DFT results

- ScHCl (R-3m), sheet, 2 layers: r²SCAN+D3(BJ) cleaving energy 0.3 J/m²
- In2Ga4PAs5 (P3m1), Ge-on-In substitution (next to 1 As and 3 P), 1 in 8: HSE (remark: doubtful: it includes the strain energy of another functional's geometry) ΔE_sub 1.5 eV
- Ti4C3Bi (R-3m), neutral Ti-site vacancy (6-fold site), 32-atom cell, from the pure elements: SevenNet-l3i5 (machine-learned potential) formation energy E_f 6.8 eV
- LaRhPtAl2 (P4/nmm): OFR2 density of states within about 0.2 eV of the Fermi energy 0.556 states/eV per atom
- (0 1 0) Nb5V surface (C2/m), 20.4 Å film: optB88-vdW density of states within about 0.2 eV of the Fermi energy 1.423 states/eV per atom
- Hg2Zn6S5Se3 (P3m1), Te substituting for S (site 4 of 5), 1 in 15: M06-HF theoretical widest DOS gap near the Fermi level EF 6.000 eV, theoretical energy separation between the highest filled and lowest empty states 6.000 eV
- Mn2Fe5Ni7 (P4/mmm), Ag-on-Ni substitution (site 2 of 4), 14.3% Ag: TM density of states within about 0.4 eV of the Fermi energy 0.889 states/eV per atom, spin polarization ratio near the Fermi energy -14.66 %, maximum local spin moment 2.957 μ_B
- NaGaAs (C2/m), (001) surface, 7.1 Å film: TASK ionization energy 2.5 eV
- Sr2Rh4BiSb3 (C222), As-on-Sb substitution (5-fold site), 1 in 9: GGA-PBEsol density of states within about 0.4 eV of the Fermi energy 0.660 states/eV per atom
- (11-20) BaSrPdGa surface (R3m), 4.4 Å film: N12-SX (remark: doubtful: it includes the strain energy of another functional's geometry) surface energy per unit area 0.6 J/m²
- Hf2Cr3Si (P6_3/mmc), La-on-Hf substitution, 1 in 12: SOGGA density of states within about 0.4 eV of the Fermi energy 0.918 states/eV per atom
- A15 V3Ge, Sn-on-vanadium substitution, 1 in 24: r²SCAN lattice constant a 4.768 Å, average nearest-neighbor distance at the 14-coordinate dopant site 2.860 Å, change in cell volume per atom 2.025 %
- Ba2MgS2I2 (I4/mmm): r²SCAN harmonic mean of the directional hole effective masses 0.876 mₑ, G_Hill 19.72 GPa, Hill-averaged Young's modulus 49.60 GPa, C11 70.49 GPa, C12 29.19 GPa, C13 17.40 GPa
- ordered Hf0.75Zr1.25O (Imm2): MACE-MPA-0 (machine-learned potential) mean atomic volume 16 Å^3/atom
- TaMo7 (R-3m): HSE (remark: doubtful: it includes the strain energy of another functional's geometry) formation energy from the elements -0.1 eV/atom
- (0 1 0) CoCrP2 surface (P2_1/m), 7.7 Å film: GGA-PBEsol net magnetic moment μ 0.2 μB per atom
- Mo5Sn (Cmmm): AM05 density of states within about 0.4 eV of the Fermi energy 0.862 states/eV per atom
- Ca2CdPAs (Cmc2_1): HSE (remark: doubtful: it includes the strain energy of another functional's geometry) formation energy from the elements -1.0 eV/atom
- Ag2Al3 (R-3m), neutral Al-site vacancy (next to 3 Ag and 9 Al), 35-atom cell: r²SCAN average outward displacement of the defect's nearest neighbors -0.032 Å, maximum host-atom displacement 0.056 Å
- Sr2Pd4PAs3 (P-4m2), Ge-on-As substitution (5-fold site), 1 in 12: r²SCAN+SOC density of states within about 0.4 eV of the Fermi energy 0.469 states/eV per atom
- BaZrGeO5 (C2/c), neutral Ba-site vacancy, 32-atom cell: r²SCAN total spin magnetic moment of the cell 2 μ_B, maximum local spin moment 0.469 μ_B
- BaSrGe3 (C2/c), Al-on-Ge substitution (site 2 of 3), 1 in 18: r²SCAN ΔE_sub -0.1 eV
- MgTl2SiTe4 (I-42m): AM05 mean atomic volume 31 Å^3/atom
- (1 0 0) PtSnS surface (Pca2_1), 12.2 Å film: GGA-PBEsol ionization energy 4.7 eV
- stannite copper cadmium tin selenide, Al-on-Sn substitution, 1 in 4: r²SCAN+D3(BJ)-ATM ΔE_sub -1.3 eV
- RbNaZnS2 (C2/c): DFT-LDA (remark: doubtful: it includes the strain energy of another functional's geometry) formation energy from the elements -1.1 eV/atom
- copper cobaltite (Fd-3m): r²SCAN lattice constant a 8.029 Å; vs measured: a = 8.039 Å (spinel)
- antiperovskite Ca3SnO, Ge-on-Sn substitution, 1 in 8: HSE theoretical widest DOS gap near the Fermi level EF 0.416 eV, theoretical energy separation between the highest filled and lowest empty states 0.416 eV
- ordered W0.5Mo0.5Te2 (Pmn2_1), two-dimensional (2D) nanosheet, 1 layer: rev-vdW-DF2 E_vac − EF 4.7 eV
- Ti6PdSb (Pm-3): DFT-LDA formation energy from the elements -0.4 eV/atom
- (1 0 0) TiMnO4 surface (I-4m2), 7.4 Å film: r²SCAN average nearest-neighbour interatomic distance 1.835 Å, vertical distance between the film's topmost and bottommost nuclei 5.971 Å, shortest interatomic distance 1.780 Å
- (11-20) LaYBi2 surface (R-3m), 4.5 Å film: r²SCAN ionization energy 4.2 eV